Computed values

Compound  Symmetry  System  Functional  Remark  Result
Mo3Si (trimolybdenum silicide)  Pm-3n, #223  manganese diffusion by exchange with a vacancy, on the Mo sublattice, in a pair with one Mo vacancy  optB86b-vdW on r²SCAN geometries  not checked against measurements; an upper bound; activation energies built on it missed their lab check  migration barrier in all three dimensions 2.08 eV; energy of the highest solute–vacancy exchange transition state above the lowest-energy solute–vacancy pair 1.80 eV
a-Ga-Zn-O (cation ratio Ga:Zn = 1:5)  -  Zn atom (neighbours O at 1.86 and 1.92 Å; H at 1.67 and 2.10 Å; nearest metal Zn at 2.82 Å; 1.59 Å from the defect) at an O vacancy holding two H (charge 0; as two H on metals; the missing O was bonded to 1 Ga and 3 Zn; nearest metals Zn at 1.6 Å, Ga at 2.0 Å, Zn at 2.2 Å, Zn at 2.3 Å and Ga at 3.3 Å)  HSE06 on r²SCAN geometries  such values missed their lab check; a learned potential made the glass  ⁶⁷Zn C_Q 46.2 MHz; η (EFG) 0.54
(100) silicon with a 2×1 dimer reconstruction and every dimer atom singly H-terminated  -  etch step (*Si)2(*SiH)Si• + CF3I(g) → (*Si)2(*SiH)SiI + CF3(g) (the dangling bond taking I from CF3I), supercell cross-section 1.18 nm²  r²SCAN+rVV10  for a side route, as the step probably has no barrier; so low a frequency is only rough  lower limit of the transition-state imaginary vibrational frequency 118 cm⁻¹
a-Ga-Zn-O (cation ratio Ga:Zn = 5:1)  -  O atom (neighbours Ga at 1.81 Å (which has 4 O), Ga at 1.85 Å (5 O), Zn at 1.95 Å (4 O); 3.09 Å from the defect) at an O vacancy holding one H (charge 0; as H on metal; the missing O was bonded to 2 Ga and 2 Zn; nearest metals Zn at 1.8 Å, Ga at 1.9 Å, Ga at 2.0 Å, Zn at 2.2 Å and Ga at 3.3 Å)  r2SCAN  a learned potential made the glass; it may ionize in a larger cell; this form is never the stable one in HSE06  local s spin magnetization inside the PAW sphere 0.007 electrons; np↑ − np↓ within the atomic PAW sphere 0.051 electrons
ligand redistribution Ru(CH3)2Cl2(g) + Al(CH3)3(g) → Ru(CH3)3Cl(g) + Al(CH3)2Cl(g)  -  -  CCSD(T)//ωB97X-D3(BJ)  not checked against measurements  enthalpy change of the reaction at 298 K -75.2 kJ mol⁻¹
α-quartz SiO2  P3221  Ga on Si's site next to interstitial Li, charge +1, spin 1/2, about C1 symmetry, nucleus: Li with 4 O at 1.93 to 2.00 Å, 1 Si at 2.59 Å and 1 Ga at 2.63 Å, part of the defect, 3.97 Å from the atom with the most spin  r²SCAN on HSE06 geometries  HSE06, which gave the structure, may spread the hole too far  ⁷Li isotropic hyperfine coupling constant -0.33 MHz; axial component b of the ⁷Li hyperfine tensor (A∥ = A_iso + 2b) 0.35 MHz; ⁷Li quadrupole coupling constant (QCC) -0.11 MHz; Voronoi atomic spin population ρ 0.000 electrons
HfSiO4  I41/amd  B on Si's site next to La on Hf's site, in its lowest form at each charge  r2SCAN  not checked against measurements  lowest principal value of the force dipole tensor at defect charge q = 0 (positive when it dilates the crystal) 14.0 eV; intermediate principal elastic dipole component, charge 0 (sign convention: positive = expansive) 16.7 eV; largest principal value of the elastic dipole tensor in charge state 0 (positive for lattice expansion) 24.6 eV
NH2 on an amorphous Ta2O5 film surface with [OH] = 4.7 nm⁻²  -  coverage 0.79 × 10¹⁴ cm⁻², molecular state  r²SCAN+rVV10  one small patch, and a learned potential made the glass; the surface is metastable, as it has a lower form; at best metastable, as a reacted form is lower in r2SCAN+rVV10  surface preparation energy (distortion to the adsorption geometry) 0.66 eV; distortion energy of the adsorbate, E_dist,ads 0.01 eV; interaction term of the adsorption energy, with adsorbate and surface in their deformed geometries -1.62 eV; non-local dispersion part of the adsorption energy -0.14 eV; ΔZPE of adsorption 0.14 eV; largest harmonic wavenumber of the adsorbed species 3503 cm⁻¹
Mo (molybdenum)  Im-3m, #229  cleavage through a sheet of Cd on Mo sites in the (100) plane, 2.52 Cd atoms/nm² (1 per 4 primitive surface cells), charge-neutral supercell, cleaved between atomic layers 1.58 Å apart  RPBE on rescaled r²SCAN geometries  not checked against measurements; may be of another magnetic state  change in work of separation per Cd solute atom vs. the undoped crystal, without surface relaxation -2.81 eV; peak cohesive stress in unrelaxed cleavage, approximated by the stress at r2SCAN's peak-stress opening 31.5 GPa; relative change in peak traction compared with the pure crystal, estimated at the r2SCAN peak opening -15.1 %
TiSi2 (titanium disilicide)  Cmcm, #63  cobalt diffusion by exchange with a vacancy, on the Ti site, paired with a V_Ti, axes a < c < b  r2SCAN  not checked against measurements; an upper bound; a lower path may be missing; activation energies built on it missed their lab check  diffusion barrier along [100] 4.08 eV; upper-bound migration barrier for diffusion in the (010) plane 4.45 eV; upper bound on the migration barrier for three-dimensional diffusion 6.01 eV; energy of the highest solute–vacancy exchange transition state above the lowest-energy solute–vacancy pair 2.63 eV
unpassivated (110) face of rutile-structured TiO2  -  ordered monolayer of the carboxylic acid C13H26O2 (R-COOH → RCOO* + H*, R = dodecyl, H* on a surface anion), 3.49 molecules/nm², 2 per cell  rev-vdW-DF2  sensitive to the slab's thickness  number of gauche defects in the chains 0 per cell; average number of bonds anchoring the adsorbate to the surface 1.5 per molecule; mean d(O_mol–Ti_surf) 2.06 angstrom
•N≡Ga3 dangling bond with an added F, near the interface of Si3N4 on polar-face GaN  -  1.0 Å inside GaN from interface 2, Si3N4/GaN on the (000-1) N face  HISS  one site in one model; the site was built around H, so may be tight; a lower structure may be missing; the passivant doesn't stay bonded at the defect; the defect moves or rebonds away from this site; its depth differs with its charge; not checked against measurements  ΔE_rxn for passivation at EF = (EC + EV)/2 of GaN (molecular F2 reservoir, negative = exothermic) -2.51 eV; energy of passivation by HF with release of 1/2 H2 (exothermic if negative), Fermi level at mid-gap of GaN 0.53 eV
a-In-Zn-O (cation ratio In:Zn = 1:2)  -  Zn atom (bonded to 4 O; 3.68 Å from the defect) at an O vacancy (charge 0; the missing O was bonded to 2 In and 2 Zn; nearest metals In at 1.8 Å, Zn at 1.8 Å, Zn at 2.5 Å, In at 2.7 Å and Zn at 3.1 Å)  r2SCAN  such values missed their lab check; a learned potential made the glass  ⁶⁷Zn C_Q 24.5 MHz; η (EFG) 0.35
amorphous In-Zn oxide (In:Zn = 1:1)  -  Zn atom (bonded to 4 O at 1.91 to 2.03 Å), defect-free, quenched sample 5  HSE06 on r²SCAN geometries  such values missed their lab check; a learned potential made the glass  ⁶⁷Zn C_Q 16.1 MHz
initially bare Al(110), then modified (added Br: 2.2 per nm²)  -  recoil ejection of Br from the surface, kick along the outward normal to the Br atom, which has 1 Br-Al bond to the surface and is outermost, 0.90 nm² cell at 0 K  r²SCAN molecular dynamics  this method missed its lab check on differences between elements' cohesive energies; from the kinematics of one elastic head-on hit from behind, so not a sputtering threshold  He ion energy required to give the threshold recoil in a head-on elastic collision 18.2 eV; Ne ion energy required to give the threshold recoil in a head-on elastic collision 5.12 eV; Ar ion energy required to give the threshold recoil in a head-on elastic collision 3.71 eV; Kr ion energy required to give the threshold recoil in a head-on elastic collision 3.30 eV; Xe ion energy required to give the threshold recoil in a head-on elastic collision 3.51 eV; electron energy at which the maximum energy transfer T_max equals the threshold recoil energy 109 keV
Ta4N3  I4/mmm, #139  point defect Y(Ta), rocksalt superstructure with ordered vacancies, minimum over the inequivalent sites  r2SCAN  not checked against measurements; the ideal crystal is unstable in this method  solution energy of Y relative to bulk Y and bulk Ta -0.80 eV
gaseous TiH4  -  name: titanium tetrahydride  r²SCAN-D4//ωB97X-D3(BJ)  -  electron affinity (adiabatic) 1.55 eV
Mo2C (dimolybdenum carbide)  Pbcn, #60  O trapped at a vacancy of Mo, O coordinated by 5 Mo and 2 C  RPBE on rescaled r²SCAN geometries  not checked against measurements; the lowest interstitial has a host atom off its site, which may take a high barrier to reach; in the undisturbed crystal it would dissolve less, bind to vacancies more strongly and perhaps move faster; a lower form may have been missed  vacancy trapping energy of interstitial oxygen neglecting zero-point energy (positive when trapping is favorable) 1.12 eV; energy released when the vacancy captures an interstitial O atom (positive if exothermic, with r²SCAN zero-point correction) 1.15 eV
GaN (P63mc) with Hf on 2.78% of the Ga sites (1.2×10²¹ cm⁻³)  -  periodic array of neutral dopants, at the undoped r2SCAN lattice, no spin-orbit coupling  HSE06 on r²SCAN geometries  not checked against measurements  centre of the Hf d level in the conduction band measured from the top of the valence band 5.53 eV; bottom of the Hf d level in the conduction band, measured from the valence band maximum 5.25 eV; upper limit of the conduction-band Hf d level above the valence band maximum (VBM) 5.84 eV; Hf d-level occupancy (level in the CB) 0.0 %; degree of localisation on Hf of the Hf d level in the conduction band 51 %
W(110) (clean surface)  -  Cl atom (bonded to 3 W of the surface; one of 3 alike) of the adsorbed product of the step TiCl2* → TiCl* + Cl* (earlier: TiCl4 dissociates at its bond to Cl, then the fragment gives Cl to the face), coverage 0.88 × 10¹⁴ cm⁻²  PBEsol ΔSCF on r²SCAN+rVV10 geometries  not checked against measurements; the product may have lower forms  ΔBE(Cl 2p3/2) vs. Cl bonded to Ti in TiCl4(g) (adsorbate-free surface work function Φ added) -1.47 eV
fluorinated m-ZrO2(-111) with 18.0 F/nm²  -  reaction Zr(HCOO)3* + F* + HCOOH(g) → Zr(HCOO)4* + HF(g) at a top Zr atom (originally bonded to 6 F; already out on the surface, 6.4 Å from its lattice site), rebuilt surface geometry, in-plane cell area 1.33 nm²  r²SCAN+rVV10  not checked against measurements; includes a rearrangement of the surface; the last uptake includes an O atom's return to its site; the surface has many rebuilt forms, and lower ones may exist; the surface is metastable, as it has a lower form  energy of reaction for ligand uptake -0.11 eV
monoclinic hafnium dioxide  P21/c, #14  Lu(Hf)-C(O) complex, ground-state configuration in each charge state  HSE06  the supercell may bias an open shell's anisotropy; not checked against measurements  (+2/0) charge transition level above the VBM at -1.5% hydrostatic volume change 3.188 eV; (+2/0) charge transition level above the VBM at +1.5% hydrostatic volume change 3.103 eV; thermodynamic transition level ε(+2/0) relative to the valence band maximum under -2% biaxial strain in the (001) plane 3.262 eV; thermodynamic transition level ε(+2/0) relative to the valence band maximum under +2% biaxial strain in the (001) plane 3.081 eV; thermodynamic transition level ε(+2/0) relative to the valence band maximum, uniaxial stress along [100] giving -1% strain 3.177 eV; thermodynamic transition level ε(+2/0) relative to the valence band maximum, uniaxial stress along [100] giving +1% strain 3.093 eV
Mg3Pt  P63cm  r2SCAN structure  PBEsol  -  resistivity–mean free path product for transport along a, constant-λ approximation 14.0 ×10⁻¹⁶ Ω m²; c-axis ρ₀λ figure of merit in the constant-mean-free-path approximation 13.1 ×10⁻¹⁶ Ω m²; ratio λ/⟨σ⟩ of mean free path to direction-averaged conductivity (constant λ) 13.7 ×10⁻¹⁶ Ω m²
hexagonal lanthanum(III) oxide  -  point defect C(La), total magnetization (μB): 0 for q = +1, 1 for q = 0  r²SCAN + one-dimensional multiphonon theory with HSE06 coupling  one charge is never the lowest (negative U); from an extrapolated curve; such values missed their lab check badly, and real capture can be far faster  direct multiphonon electron capture cross-section at 300 K, charge state +1 2e-15 cm²
hcp Ru(0001) / L12 Zr3Al(111) junction  -  sequence from the lowest layer up, 16:3 near-coincidence of surface cells, strains within 0.4%, 30° rotation between one crystal's close-packed rows and the next's  r²SCAN + Landauer transport  this method missed its lab check on sharp joins of pure metals; an idealized interface  RA product 1.72 fΩ m²; mean electron reflection probability for incidence from the lower Ru 80.4 %; mean R for electrons entering the interface from the upper Zr3Al 33.3 %; Landauer–Büttiker conductance per unit area 0.3311 ×10¹⁵ S/m²
chlorine-passivated Si0.5Ge0.5(100)-2×1 surface (one Cl on each dimer atom)  -  C atom (bonded to 2 C and N) of intact adsorbed aniline, coverage 0.82 × 10¹⁴ cm⁻²  r²SCAN ΔSCF on r²SCAN+rVV10 geometries  one random arrangement of the alloy  binding energy Eb of the carbon 1s level with respect to the vacuum level of the surface without adsorbates (calibrated to one measured line) 291.47 eV
monoclinic zirconium oxide  P21/c, #14  Ta(Zr)-N(O) complex, charge -1, spin 1/2, on the O site with 4 Zr at a mean 2.21 Å, about C1 symmetry, nucleus: Ta with 6 O at 2.06 to 2.26 Å and 1 N at 2.11 Å, part of the defect and with the most spin  HSE06  transition-metal guests' couplings missed their lab check; much of the isotropic part may be the PAW potential's error; the PAW potential made test molecules' isotropic parts too large; the orbital term is left out, and may be large; the isotropic part lacks core polarization; in a test radical the isotropic part was over 25% off the all-electron value  isotropic part a_iso of the ¹⁸¹Ta hyperfine tensor -381 MHz
SiCl2F2 adsorbed on Ni/Si-terminated NiSi(010) (axes b < a < c)  -  -  detailed balance with unit sticking on r²SCAN+rVV10//rev-vdW-DF2  the same calculation in rev-vdW-DF2 missed its lab check on binding energies  log10(k_des/s⁻¹) at 200 °C 12.6; log10(k_des/s⁻¹) at 300 °C 13.1; log10(k_des/s⁻¹) at 400 °C 13.4
product complex of the gas-phase ligand exchange Sc(MeCp)3 + Al(CH3)3 → Sc(MeCp)2(CH3) + Al(MeCp)(CH3)2  -  singlet spin state  ωB97X-D3(BJ)  -  Mayer bond index of the additional Sc–H bond joining the two reactants 0.12; sum of Hirshfeld charges on the atoms of the first reactant 0.05 e
F + Al(C2H5)3 → HF + Al(CH3CH)(C2H5)2 (abstraction, gas phase)  -  -  ωB97M-V//ωB97X-D3(BJ)  -  enthalpy change of the reaction at 298 K -174.7 kJ mol⁻¹; Gibbs free energy change for the reaction at 100 °C and 1 bar -184.2 kJ mol⁻¹; Gibbs free energy change for the reaction at 200 °C and 1 bar -187.0 kJ mol⁻¹; Gibbs free energy change for the reaction at 300 °C and 1 bar -189.9 kJ mol⁻¹; Gibbs free energy change for the reaction at 400 °C and 1 bar -192.7 kJ mol⁻¹
TaAl3 (tantalum trialuminide)  I4/mmm, #139  D0₂₂, ideal shear in the (001)[010] system, relaxed (other stresses zero)  r2SCAN  not checked against measurements; approximate; only a few wavevectors were tested  true stress at the onset of the first instability (soft phonon mode) 18.2 GPa; shear strain (engineering) at the first loss of stability 21.4 %
wurtzite gallium(III) nitride  P63mc, #186  N(i)-Fe(Ga) complex, charge +2, spin 2, about C1 symmetry, nucleus: Ga with 4 N at 1.94 to 1.97 Å, 3.26 Å from the atom with the most spin  HSE06  may be spin-contaminated; the isotropic part lacks core polarization  Fermi contact term for ⁶⁹Ga 6.64 MHz; anisotropic part (A∥ − a_iso)/2 of the ⁶⁹Ga hyperfine interaction 1.45 MHz